Simulation summary

1. clean Cu(111), surface Cu atom (bonded to 9 Cu, and to Cl of the adsorbate; level with the adsorbate-free surface's top heavy atom; one of 7 alike) beside the adsorbed product of the step MoCl5 → MoCl4* + Cl*, adsorption density 1.14 nm⁻²: RPBE ΔSCF on r²SCAN+rVV10 geometries (remark: its lab check passed, but had no case like this; the product may have lower forms) core-level Cu 2p3/2 binding energy (from the Fermi level, calibrated to one measured line) 932.62 eV, core-level Cu 2p3/2 binding-energy shift (relative to the substrate's own line) -0.19 eV